First-principles data

| Compound | Symmetry | System | Theory | Remark | Result |
|---|---|---|---|---|---|
| Ba3PtO4 | I4/mmm, no. 139 | - | r2SCAN+rVV10 | - | volume 17.9 A^3/atom |
| ordered MgS0.5Se0.25Te0.25 | Cm, no. 8 | - | GGA-PBEsol | - | formation energy per atom -1.19 eV per atom |
| Ta2WV2C5 | P3m1, no. 156 | - | GGA-PBEsol | doubtful | electron-phonon resistivity at 300 K 77.7 uOhm cm |
| CdZrIrNi | F-43m | - | HSE | - | formation energy per atom -0.43 eV per atom |
| HfZrGe2O8 | I-4m2 | - | r2SCAN+D3(BJ)-ATM | - | low-frequency dielectric constant 13.9 |
| InGaSTe2 | Cc, no. 9 | (001) plane strained biaxially by -1.5% | GGA-PBEsol | - | strain energy per atom 2.659 meV per atom; average in-plane normal stress (+ tensile, − compressive) -0.993 GPa |
| AsSe | C2/m | on the lattice of AuSe | r2SCAN+rVV10 | - | average DOS within approximately ±0.4 eV of the Fermi level 0.491 states/eV per atom; highest Γ-point phonon frequency of the simulation cell 146.6 1/cm |
| Rb2AuAgTe2 | C2/m, no. 12 | in the Rb2AuAgSe2 lattice | r²SCAN | - | one-third of the trace of the high-frequency dielectric tensor 5.176; static refractive index n(0) averaged over directions 2.275 |
| Zn2Y6Ga3Si | I4mm, no. 107 | in the Mg2Y6Ga3Si lattice | r2SCAN+SOC | - | average DOS within approximately ±0.4 eV of the Fermi level 0.526 states/eV per atom |
| MgHfSe3 | R-3, no. 148 | - | PET-OMat-S (machine-learned potential) | without LO-TO splitting | highest phonon wavenumber at q = 0 (without LO–TO splitting) 228 1/cm |
| ordered Na2CuP0.5Sb0.5 | Amm2, no. 38 | - | r²SCAN | - | direction-averaged hole mass mh (harmonic mean) 0.568 m₀ |
| Zr2VIn3 | R-3m, no. 166 | - | AM05 | doubtful: it includes the strain energy of another functional's geometry | formation energy per atom -0.10 eV per atom |
| Ag2CdSe4 | I41/a, no. 88 | - | DFT-LDA | - | volume 21.7 A^3/atom |
| ordered K0.75Rb0.25F | Cmmm, no. 65 | - | SCAN+rVV10 | - | calculated E_gap 6.54 eV |
| MgRuIn | Pmmm, no. 47 | - | r²SCAN | - | formation energy per atom -0.09 eV per atom |
| BeCd3S4 | I-42m, no. 121 | - | HISS+SOC | - | calculated min. direct gap 3.160 eV |
| CaScCu2Ga2 | P-3m1 | - | GGA-PBEsol | without LO-TO splitting | highest phonon wavenumber at q = 0 (without LO–TO splitting) 247 1/cm |
| Cs2WO2S2 | C2/c, no. 15 | - | HSE | - | density 4.210 g/cm^3; ⟨dNN⟩ 2.280 angstrom; lattice parameter along the a axis 12.40 angstrom; length of lattice vector b 7.726 angstrom; c-axis lattice parameter 10.73 angstrom; lattice parameter β (conventional cell) 123.1 deg |
| SrCa2As2 | P-3m1, no. 164 | (0001) plane strained biaxially by -2.4% | r2SCAN+D3(BJ)-ATM | - | min. optical phonon freq. at Γ (imag. as negative) 99.82 1/cm; one-third of the trace of the high-frequency dielectric tensor 6.399; static refractive index n(0) averaged over directions 2.530; double refraction (ne − no) 0.068 |
| MgCd4S5 | R3m | - | GGA-PBEsol | - | direction-averaged hole mass mh (harmonic mean) 0.369 m₀; polycrystalline shear modulus in the Voigt-Reuss-Hill approximation 17.66 GPa; polycrystalline Young's modulus (Hill) 48.29 GPa; elastic constant C11 90.30 GPa; elastic constant C12 48.74 GPa |
| AgLaPt | P4/nmm, no. 129 | - | GGA-PBEsol | - | min. optical phonon freq. at Γ (imag. as negative) 64.31 1/cm; basal-plane ρe-ph at 300 K 16.24 uOhm cm; phonon-limited resistivity along the c axis at 300 K 18.74 uOhm cm; electron-phonon interaction constant lambda 0.292; electron MFP at 300 K 10.57 nm |
| LaLuPt2 | Amm2 | - | HSE | - | volume 23.2 A^3/atom |
| Ge3STe2 | Cm, no. 8 | - | r2SCAN+rVV10 | - | formation energy per atom -0.10 eV per atom |
| Zr6PtAl2 | P-62m, no. 189 | - | PET-OMAD-S (machine-learned potential) | - | formation energy per atom -0.50 eV per atom |
| Nb3In | P4/mmm | - | rev-vdW-DF2 | doubtful: it includes the strain energy of another functional's geometry | formation energy per atom -0.02 eV per atom |
| K2NaInI4 | P2/m, no. 10 | - | GGA-PBEsol | - | direction-averaged hole mass mh (harmonic mean) 1.129 m₀; polycrystalline shear modulus in the Voigt-Reuss-Hill approximation 6.56 GPa; polycrystalline Young's modulus (Hill) 17.11 GPa; νH 0.305; aggregate compressional wave velocity VP 2.492 km s⁻¹ |
| Te2Se | P63mc, no. 186 | at 3 GPa | rVV10 | - | min. optical phonon freq. at Γ (imag. as negative) 30.28 1/cm |
| RuCu3Al2 | Cmmm | on the lattice of NiCu3Al2 | r²SCAN | - | ⟨dNN⟩ 2.505 angstrom; ⟨dNN⟩ (Ru site, 12-fold coordination) 2.575 angstrom |
| Cd2HgSTe2 | I-4m2, no. 119 | - | r²SCAN | - | average electron effective mass 0.05 m₀ |
| MgO2 | Pa-3, no. 205 | - | r2SCAN+D3(BJ) | without LO-TO splitting | highest phonon wavenumber at q = 0 (without LO–TO splitting) 916 1/cm |
| Ge3Si11 | R3m, no. 160 | - | r²SCAN | - | average electron effective mass 0.26 m₀ |
| BaCuZnIn | R3m, no. 160 | - | SevenNet-0 (machine-learned potential) | - | polycrystalline shear modulus in the Voigt-Reuss-Hill approximation 9.73 GPa; polycrystalline Young's modulus (Hill) 26.82 GPa; elastic constant C11 58.27 GPa; elastic constant C12 43.46 GPa; elastic constant C13 23.68 GPa; elastic constant C33 44.90 GPa |